Simulation summary

Crystal	Symmetry	Theory	K0 [GPa]
Zr7N8	C2/m	r2SCAN+rVV10	241
Y₃N₂	C2/m, No. 12	r2SCAN+rVV10	113